hexagonal Ta2GaSi in P6_3/mmc, No. 194 by PET-OMat-S (machine-learned potential) (remark: without LO-TO splitting) => top zone-centre optical mode 447 1/cm
orthorhombic Ge5C in Fmmm, No. 69 by r2SCAN meta-GGA => volume 20 Å^3/atom
Sc4TiCd5 in P4/mmm, +1% biaxial strain in the (110) plane, other dimensions held by HSE06 hybrid DFT => net spin moment 0.1 μB per atom
YPd2In3 in P6/mmm by DFT (PBEsol) => enthalpy of formation -0.6 eV/atom
rhombohedral Ti3Ag3Ir2 in R-3m, No. 166 by SevenNet-l3i5 (machine-learned potential) => c44 33.86 GPa, Poisson's ratio (Voigt–Reuss–Hill average) 0.403, polycrystalline longitudinal sound velocity 4.545 km s⁻¹, vt (polycrystal) 1.831 km s⁻¹, Debye temperature (elastic) 244.0 K
orthorhombic Ni3AgCuGa3 in Pmm2, No. 25, at 12 GPa by DFT-LDA => electronic density of states near the Fermi level (within about 0.2 eV) 0.454 states/eV per atom
tetragonal ordered Rb0.5K0.5BaP in P-4m2, No. 115 by HSE06 hybrid DFT => volume 38 Å^3/atom
cubic BaSrAgBi in F-43m, No. 216, -2% biaxial strain in the (111) plane by AM05 => volume 33 Å^3/atom
triclinic ordered In1.5Al0.5PBi in P1, No. 1 by DFT (PBEsol) => enthalpy of formation 0.0 eV/atom
rhombohedral Ba2CoB2O6 in R-3m, No. 166, +3.6% biaxial strain in the (0001) plane, other dimensions held by mBEEF => spin polarisation in the vicinity of the Fermi level -100 %, maximum spin magnetic moment on a single atom 2.668 μB
Mg3Pd4In2 in P-3m1 by DFT (PBEsol) => enthalpy of formation -0.6 eV/atom
trigonal Ti3S5Te in P31m, No. 157, on the lattice of Hf3S5Te by HSE06+D3(BJ) => calculated band-gap energy 1.0 eV